compound	symmetry	method	remark	result
Sm(BH4)3	Fm-3c	hybrid DFT (HSE06)	4f levels left out	calculated least direct gap 5.82 eV
CaPbCr2O8	P-3m1	hybrid DFT (HSE06)	-	calculated least direct gap 3.84 eV; calculated band gap with spin-orbit coupling 3.39 eV; calculated least direct gap with spin-orbit coupling 3.67 eV
NASICON-type CsHf2(PO4)3	-	hybrid DFT (HSE06)	-	calculated least direct gap 7.12 eV; calculated band gap with spin-orbit coupling 7.08 eV; calculated least direct gap with spin-orbit coupling 7.08 eV
triclinic C12H11BrN2O	P-1, No. 2	r2SCAN+rVV10	-	calculated least direct gap 3.31 eV